Simulation summary

Task: estimate the DFT-r2SCAN result for rutile tin dioxide (+0.75% biaxial strain in the (100) plane).
Answer: E(ε) − E(0) 1.218 meV per atom and avg. in-plane stress (+ = tension) 2.147 GPa

Task: estimate the optB88-vdW result for trigonal GePb2Te3 in P-3m1.
Answer: calculated smallest valence-to-conduction band gap at the same k-point 0.777 eV

Q: What does HSEsol give for monoclinic InO8Rh2ScZn2 in C2/m?
A: The cell volume per atom is 11.2 Å^3/atom.

Q: What does DFT-HSE06 give for tetragonal Cu2Ta in I4/mmm?
A: The D(E) averaged from about 0.4 eV below to about 0.4 eV above EF is 0.593 states/eV per atom and the frequency of the highest optical mode at Γ in the computed cell is 217.5 cm-1.